Simulation summary

orthorhombic Hf₀.₅Zr₀.₅O₂ capacitor with TiN(111) electrodes, Ti atom (bonded to 5 N at 2.04 to 2.13 Å and 1 O at 2.24 Å; bonded to the added O; 2.3 Å into the electrode from the electrode's outer plane that the polarization points away from) at O on N's site (3.5 Å into the electrode from the electrode's outer plane that the polarization points towards) in a stack by r2SCAN ΔSCF (remark: atoms' shifts narrowly missed their lab check; one small model of the interface; the stack's own moments are left out) → core-level Ti 2p binding-energy shift (relative to the same atom without the defect) -0.08 eV
HfO₂ (amorphous) contacted on both sides by Ti₃AlC(001), Ti atom (bonded to 1 N at 2.01 Å, 1 O at 2.01 Å, 1 C at 2.08 Å and 2 Al at 2.89 to 3.11 Å; bonded to the added N; in the electrode's outer plane) at interstitial N (0.3 Å outside the electrode's outer plane) in a stack by r2SCAN ΔSCF (remark: atoms' shifts narrowly missed their lab check; one small model of the interface; the stack's own moments are left out) → core-level Ti 2p binding-energy shift (relative to the same atom without the defect) 0.25 eV